Computed values

compound  space group  system  functional  remark  γ_surf [J/m2]
ScPdP  Pnma  (010) surface, 7.6 Å film  vdW-DF-C09  doubtful: it includes the strain energy of another functional's geometry  2.11
Fe5Co2  R-3m  (0001) face, 11.3 Å film  r2SCAN  doubtful: it includes the strain energy of another functional's geometry  3.15
YTi2Co3  P4/mmm  (110) face, 6.3 Å film  BEEF-vdW  doubtful: it includes the strain energy of another functional's geometry  1.57
Ti4InSiC2  P-6m2  (11-20) surface, 6.1 Å film  vdW-DF2  doubtful: it includes the strain energy of another functional's geometry  1.91
Ti3FeIr2  P4/mmm  (101) face, 8.4 Å film  PET-OMat-S (machine-learned potential)  -  2.35
La3Al2Sn2  Immm  (010) surface, 11.4 Å film  r2SCAN  -  1.15
HgZn4S4Se  Imm2  (100) face, 7.8 Å film  r2SCAN  -  0.43
Ca8PtIn2  C2/m  (001) face, 20.2 Å film  AM05  doubtful: it includes the strain energy of another functional's geometry  0.88
Fe2PtNi  I4/mmm  (100) surface, 5.5 Å film  HSE06  doubtful: it includes the strain energy of another functional's geometry  2.03
Pt2NiSi4  R-3m  (11-20) face, 9.4 Å film  PET-OMat-S (machine-learned potential)  -  1.12
Mg2HfPt3  P-3m1  (10-10) face, 7.9 Å film  rev-vdW-DF2  doubtful: it includes the strain energy of another functional's geometry  1.74
ScNbGe  P4/nmm  (001) face, 22.1 Å film  PBEsol  -  1.16
PdAgZn2  P4/mmm  (110) face, 6.0 Å film  PET-MAD-S 1.6 (machine-learned potential)  -  1.14
Sc3MnC3  Cmcm  (001) face, 11.7 Å film  HSE06  doubtful: it includes the strain energy of another functional's geometry  1.43
YZrCo2  P4/mmm  (110) face, 4.5 Å film  LDA  doubtful: it includes the strain energy of another functional's geometry  1.45
Pd8AuZn2  C2/m  (001) face, 5.9 Å film  HSE12  doubtful: it includes the strain energy of another functional's geometry  1.51
Zn3S2Se  P3m1  (11-20) face, 7.7 Å film  PBEsol  -  0.45
CaTaNO2  I4/mcm  (100) face, 10.9 Å film  HSE06  -  1.19
TaPt  Pmma  (100) face, 11.5 Å film  HSE06  doubtful: it includes the strain energy of another functional's geometry  2.50
Zr3S  I-4  (110) face, 15.2 Å film  PET-OMat-S (machine-learned potential)  -  1.25
ordered Pt3Ge1.5Si0.5  Amm2  (010) face, 7.0 Å film  HSE03  doubtful: it includes the strain energy of another functional's geometry  1.19
Sc3Cu  Pnma  (001) surface, 9.0 Å film  vdW-DF2  doubtful: it includes the strain energy of another functional's geometry  1.30
CaPdIn2  Cmcm  (001) face, 15.5 Å film  r2SCAN  -  1.13
Zr4NiCu  I422  (100) face, 13.1 Å film  MACE-MPA-0 (machine-learned potential)  -  1.70
TiRh2Al3  P4/mmm  (110) face, 6.2 Å film  PBEsol  -  2.04
Ba2HgSbBi  Cmc21  (100) face, 9.8 Å film  r2SCAN  -  0.54
Ti3Al  P63/mmc  (10-11) surface, 10.1 Å film  EAM (force field)  -  1.55
ordered Mg0.5Zn0.5S  P3m1  (11-20) face, 7.8 Å film  r2SCAN  -  0.54
Cu2GeS3  Fdd2  (010) surface, 16.7 Å film  PET-OMAD-S (machine-learned potential)  -  0.42
VW8  I4/mmm  (100) face, 4.7 Å film  r2SCAN  -  4.23
Hf2RhZn  P4/mmm  (110) face, 4.6 Å film  SevenNet-0 (machine-learned potential)  -  1.51
Rh2ZnIn5  P42/m  (001) face, 7.1 Å film  PET-OMAD-S (machine-learned potential)  -  1.29